Calculated properties

Within r²SCAN, NaCaCoH6 in F-43m, #216 is found to have a calculated largest energy gap near the Fermi level of 2.488 eV and a calculated HOMO-LUMO gap of 2.488 eV. Within OFR2, I incorporated on the Te sublattice (I_Te) in Ba2AuTe2F2 in P-4m2, #115 (1 in every 8 substituted) is found to have a DOS within ~0.4 eV of EF of 0.387 states/eV per atom. YCo2BGe in I4mm, #107 was studied in r²SCAN, where its calculated bandgap energy equals 0.00 eV. Within HSE, a thin (100)-oriented layer of IrNi3B2 (approximately 11 Å thick, {111} in cubic notation, with rhodium replacing the outermost iridium) is found to have a DOS within ~0.2 eV of EF of 0.325 states/eV per atom. Within r²SCAN, LaCu2Sb2 in Cmme is found to have a DOS within ~0.4 eV of EF of 0.268 states/eV per atom. Within r²SCAN, Si incorporated on the Ge sublattice (Si_Ge) in CdZnGeO4 in I212121, #24 (1 in every 4 substituted) is found to have a lattice constant a of 6.937 Å, a lattice parameter b of 6.962 Å, a unit-cell edge length c of 7.549 Å, an average nearest-neighbor distance at the 4-coordinate dopant site of 1.643 Å and a relative change in volume per atom of -1.109 %. The (11-20) surface plane of In3Al2N4As in R3m, #160 (film thickness 7.0 Å) was studied in HSEsol, where its EA equals 4.42 eV. Within r2SCAN+rVV10, Ta substituting for In (6-fold site) in Pt2In3 in P-3m1 (1 in 18) is found to have a substitution energy E_sub of 1.13 eV.